DFT results

Formula, Symmetry, System, Method, Result
LiRh2Sb, "P63/mmc, No. 194", -, r2SCAN meta-GGA, crystal density 8.81 g cm⁻³; ΔE vs. competing phases 286 meV/atom; crystal binding energy relative to isolated atoms 4.06 eV per atom; DOS at EF 0.78 per eV per atom
HgCdSiTe4, I-4, -, r²SCAN+rVV10, crystal density 6.29 g cm⁻³; crystal binding energy relative to isolated atoms 2.65 eV per atom
Y5GaAl2Si7, I41, -, r2SCAN meta-GGA, crystal density 4.29 g cm⁻³; ΔE vs. competing phases 44 meV/atom; crystal binding energy relative to isolated atoms 4.85 eV per atom; DOS at EF 0.38 per eV per atom
YZr2As3, "P-3m1, No. 164", -, r²SCAN+rVV10, crystal density 6.42 g cm⁻³; ΔE vs. competing phases 30 meV/atom; crystal binding energy relative to isolated atoms 5.73 eV per atom; DOS at EF 0.31 per eV per atom
AsTeI, "P3m1, No. 156", -, r²SCAN+D4, crystal density 5.65 g cm⁻³; ΔE vs. competing phases -26 meV/atom
Rb2CuGaP2, "Pmmn, No. 59", -, r²SCAN+rVV10, crystal density 4.05 g cm⁻³; ΔE vs. competing phases 15 meV/atom; crystal binding energy relative to isolated atoms 3.12 eV per atom
Ca4TiGe3N8, "P-4, No. 81", -, r2SCAN meta-GGA, crystal density 4.14 g cm⁻³; ΔE vs. competing phases 36 meV/atom; crystal binding energy relative to isolated atoms 4.91 eV per atom
CsRuAs, "P4/nmm, No. 129", -, r2SCAN meta-GGA, crystal density 6.18 g cm⁻³; ΔE vs. competing phases 21 meV/atom; crystal binding energy relative to isolated atoms 3.73 eV per atom; DOS at EF 0.26 per eV per atom
PrPd2Ag7, "P4/mmm, No. 123", -, r2SCAN meta-GGA, crystal density 10.16 g cm⁻³; ΔE vs. competing phases 13 meV/atom; DOS at EF 0.29 per eV per atom
Rb3BN2, C2/c, -, r²SCAN+rVV10, crystal density 3.89 g cm⁻³; ΔE vs. competing phases 10 meV/atom; crystal binding energy relative to isolated atoms 3.61 eV per atom
Cs2As3, Fmmm, -, r²SCAN+rVV10, crystal density 4.19 g cm⁻³; ΔE vs. competing phases -33 meV/atom; crystal binding energy relative to isolated atoms 2.74 eV per atom
Cs3PO4, Pnma, no spin, r2SCAN meta-GGA, crystal density 4.63 g cm⁻³; crystal binding energy relative to isolated atoms 4.45 eV per atom
caesium chromium triiodide, "C2/c, No. 15", -, r²SCAN+rVV10, crystal density 4.85 g cm⁻³; ΔE vs. competing phases -6 meV/atom; crystal binding energy relative to isolated atoms 2.87 eV per atom
KTlCl, "Cmcm, No. 63", -, r²SCAN+rVV10, crystal density 4.95 g cm⁻³; crystal binding energy relative to isolated atoms 2.96 eV per atom; DOS at EF 0.215 per eV per atom
Zr2CS2, "P-3m1, No. 164", -, r2SCAN meta-GGA, crystal density 4.48 g cm⁻³; crystal binding energy relative to isolated atoms 6.36 eV per atom; DOS at EF 0.158 per eV per atom
Dy7Ir2Te2, "Imm2, No. 44", -, r2SCAN meta-GGA, crystal density 10.07 g cm⁻³; DOS at EF 0.58 per eV per atom